First-principles data

Within TASK on r²SCAN geometries, W_Ti-doped cubic SrTiO3 (Pm-3m) at 6.25% Ti-site occupancy (1.0×10^21 cm^-3) (periodic dopants in charge state q = 0, undoped lattice parameters from r2SCAN, w/o SOC) (remark: not checked against measurements) is found to have a penetration of the Fermi level into the conduction band of 0.258 eV.

Within TASK on r²SCAN geometries, InN (hexagonal, P63mc) with 6.25% Te occupancy on the N site (2.0×10²¹ cm⁻³) (periodic dopants in charge state q = 0, undoped lattice parameters from r2SCAN, w/o SOC) (remark: not checked against measurements) is found to have an E_F − E_C (rigid-band approximation, undoped host at the same electron concentration) of 2.061 eV and a rigid-band density of states at the Fermi level of the undoped host at the same electron concentration of 2.7e+21 per eV per cm³.

substitutionally Br-doped w-CdS (P6₃mc), Br_S at 2.78% site fraction of the S sublattice, 5.5×10²⁰ cm⁻³ (without spin-orbit coupling, r2SCAN+rVV10 cell size and shape kept as before doping, periodically spaced neutral dopants) was studied in LAK on r²SCAN geometries (remark: not checked against measurements), where its E_F − E_C (rigid-band approximation, undoped host at the same electron concentration) equals 0.887 eV and its rigid-band density of states at the Fermi level of the undoped host at the same electron concentration equals 1.3e+21 per eV per cm³.

α-Ga2O3 (R-3c) with a 2.08% F fraction on the O sublattice (1.3×10²¹ cm⁻³) (periodic dopants in charge state q = 0, undoped lattice parameters from r2SCAN, w/o SOC) was studied in HSE06 on r²SCAN geometries (remark: not checked against measurements), where its E_F − E_C (rigid-band approximation, undoped host at the same electron concentration) equals 1.294 eV and its rigid-band density of states at the Fermi level of the undoped host at the same electron concentration equals 1.9e+21 per eV per cm³.

the F-43m phase of ZnSe with Al-for-Zn substitution at 6.25% of the Zn positions (doping level 1.4×10²¹ cm⁻³) (periodic dopants in charge state q = 0, undoped lattice parameters from r2SCAN, w/o SOC) was studied in r2SCAN (remark: not checked against measurements; the sampled k-points may miss some valleys), where its penetration of the Fermi level into the conduction band equals 1.323 eV.

Within TASK on r²SCAN geometries, MgZnO2 (Pmc21) with Al on 6.25% of the Zn sites (1.3×10²¹ cm⁻³) (ordered alloy, periodic array of neutral dopants, at the undoped r2SCAN lattice, no spin-orbit coupling) (remark: not checked against measurements) is found to have an E_F − E_C (undoped host with the same number of electrons in jellium) of 1.032 eV.

Within LAK on r²SCAN+rVV10 geometries, Si-doped γ-InSe (space group R3m), 3.12% Si on the In sublattice, 5.3×10²⁰ cm⁻³ (layered bulk, q = 0 dopants in a periodic supercell, site adjacent to 3 Se and 1 In on the +z side of its layer, cell fixed at the host r2SCAN+rVV10 lattice, dopant site 3m, spin-orbit coupling not included) (remark: not checked against measurements; another form is close in energy, and other methods may prefer it) is found to have an E_F − E_C (rigid-band approximation, undoped host at the same electron concentration) of 0.649 eV and a rigid-band density of states at the Fermi level of the undoped host at the same electron concentration of 5.2e+21 per eV per cm³.

Within LAK on r²SCAN geometries, H_O-doped MgZnO2 (Pmc21) at 6.25% site fraction, 2.6×10²¹ H/cm³ (ordered alloy, periodic array of neutral dopants, site beside 2 Mg and 2 Zn, at the undoped r2SCAN lattice, site symmetry m, no spin-orbit coupling) (remark: not checked against measurements; another form is close in energy, and other methods may prefer it) is found to have an E_F − E_C (rigid-band approximation, undoped host at the same electron concentration) of 1.553 eV and a rigid-band density of states at the Fermi level of the undoped host at the same electron concentration of 3.4e+21 per eV per cm³.

Zn2SnO4 (P4122) with Mo at 1.5×10²¹ cm⁻³ on 6.25% of Zn sites (periodic supercell, dopant charge state q = 0, site next to 6 O, undoped r2SCAN cell parameters, SOC not included) was studied in HSE06 on r²SCAN geometries (remark: not checked against measurements), where its E_F − E_C (rigid-band approximation, undoped host at the same electron concentration) equals 1.385 eV and its rigid-band density of states at the Fermi level of the undoped host at the same electron concentration equals 2.2e+21 per eV per cm³.

Within HSE06 on r²SCAN geometries, ZnTe (F-43m) with I on 3.12% of the Te sites (5.6×10²⁰ cm⁻³) (periodic array of neutral dopants, at the undoped r2SCAN+rVV10 lattice, no spin-orbit coupling) (remark: not checked against measurements) is found to have an E_F − E_C (rigid-band approximation, undoped host at the same electron concentration) of 0.616 eV and a rigid-band density of states at the Fermi level of the undoped host at the same electron concentration of 3.4e+21 per eV per cm³.

Zn2SnO4 (P4122) with Sb on 6.25% of the Zn sites (1.5×10²¹ cm⁻³) (periodic array of neutral dopants, site beside 4 O, at the undoped r2SCAN lattice, site symmetry 2, no spin-orbit coupling) was studied in LAK on r²SCAN geometries (remark: not checked against measurements), where its E_F − E_C (undoped host with the same number of electrons in jellium) equals 1.366 eV.

Within LAK on r²SCAN geometries, aluminum-doped cubic-phase ZnS (F-43m) (Al on 3.12% of Zn sites, 8.0×10²⁰ Al atoms per cm³) (periodic dopants in charge state q = 0, undoped lattice parameters from r2SCAN, w/o SOC) (remark: not checked against measurements) is found to have an E_F − E_C (rigid-band approximation, undoped host at the same electron concentration) of 0.923 eV and a rigid-band density of states at the Fermi level of the undoped host at the same electron concentration of 3.3e+21 per eV per cm³.

Within r2SCAN, the F-43m phase of BP with Te-for-P substitution at 3.12% of the P positions (doping level 1.3×10²¹ cm⁻³) (periodic dopants in charge state q = 0, undoped lattice parameters from r2SCAN, w/o SOC) (remark: not checked against measurements) is found to have a penetration of the Fermi level into the conduction band of 0.301 eV.

Within r2SCAN, α-Ga2O3 (R-3c) with Ta on 1.56% of the Ga sites (6.5×10²⁰ cm⁻³) (periodic array of neutral dopants, at the undoped r2SCAN lattice, site symmetry 1, no spin-orbit coupling) (remark: not checked against measurements; another form is close in energy, and other methods may prefer it) is found to have an E_F − E_C (rigid-band approximation, undoped host at the same electron concentration) of 0.883 eV and a rigid-band density of states at the Fermi level of the undoped host at the same electron concentration of 1.3e+21 per eV per cm³.

Within r2SCAN, AlP (F-43m) with Te on 3.12% of the P sites (7.6×10²⁰ cm⁻³) (periodic array of neutral dopants, at the undoped r2SCAN lattice, no spin-orbit coupling) (remark: not checked against measurements; the Fermi level is uncertain) is found to have a penetration of the Fermi level into the conduction band of 0.324 eV.

Within r2SCAN, anatase TiO2 (I41/amd) with Cl on 3.12% of the O sites (1.8×10²¹ cm⁻³) (periodic array of neutral dopants, at the undoped r2SCAN lattice, site symmetry m, no spin-orbit coupling) (remark: not checked against measurements) is found to have an E_F − E_C (rigid-band approximation, undoped host at the same electron concentration) of 0.449 eV and a rigid-band density of states at the Fermi level of the undoped host at the same electron concentration of 8.6e+21 per eV per cm³.

the P6₃mc phase of InN with 2.78% of its indium atoms replaced by germanium (8.9×10²⁰ cm⁻³) (periodic dopants in charge state q = 0, undoped lattice parameters from r2SCAN, w/o SOC) was studied in HSE06 on r²SCAN geometries (remark: not checked against measurements), where its E_F − E_C (undoped host with the same number of electrons in jellium) equals 1.596 eV.

Zn2SnO4 (P4122) with Ta/(Ta+Sn) = 6.25% (7.7×10²⁰ cm⁻³) (periodic dopants in charge state q = 0, undoped lattice parameters from r2SCAN, w/o SOC) was studied in LAK on r²SCAN geometries (remark: not checked against measurements), where its penetration of the Fermi level into the conduction band equals 0.920 eV.

heavily doped BAs (F-43m) with 1.56% substitution of B by Ge ([Ge] = 5.7×10²⁰ cm⁻³) (periodic dopants in charge state q = 0, undoped lattice parameters from r2SCAN, w/o SOC) was studied in TASK on r²SCAN geometries (remark: not checked against measurements), where its E_F − E_C (rigid-band approximation, undoped host at the same electron concentration) equals 0.205 eV and its rigid-band density of states at the Fermi level of the undoped host at the same electron concentration equals 4.4e+21 per eV per cm³.

Within r2SCAN, diamond (Fd-3m structure) in which arsenic substitutes for 3.12% of the carbon atoms (5.5×10²¹ impurities per cubic centimeter) (periodic dopants in charge state q = 0, undoped lattice parameters from r2SCAN, w/o SOC) (remark: not checked against measurements) is found to have an E_F − E_C (undoped host with the same number of electrons in jellium) of 0.643 eV.

the F-43m phase of ZnTe with Al-for-Zn substitution at 6.25% of the Zn positions (doping level 1.1×10²¹ cm⁻³) (without spin-orbit coupling, r2SCAN+rVV10 cell size and shape kept as before doping, periodically spaced neutral dopants) was studied in TASK on r²SCAN geometries (remark: not checked against measurements; the sampled k-points may miss some valleys), where its E_F − E_C (undoped host with the same number of electrons in jellium) equals 0.592 eV.

Within LAK on r²SCAN geometries, diamond (Fd-3m structure) in which antimony substitutes for 0.781% of the carbon atoms (1.4×10²¹ impurities per cubic centimeter) (periodic dopants in charge state q = 0, undoped lattice parameters from r2SCAN, w/o SOC) (remark: not checked against measurements) is found to have an E_F − E_C (rigid-band approximation, undoped host at the same electron concentration) of 0.262 eV and a rigid-band density of states at the Fermi level of the undoped host at the same electron concentration of 8e+21 per eV per cm³.

cubic SrTiO3 (Pm-3m) with H on 4.17% of the O sites (2.1×10²¹ cm⁻³) (periodic array of neutral dopants, at the undoped r2SCAN lattice, no spin-orbit coupling) was studied in LAK on r²SCAN geometries (remark: not checked against measurements), where its penetration of the Fermi level into the conduction band equals 0.197 eV.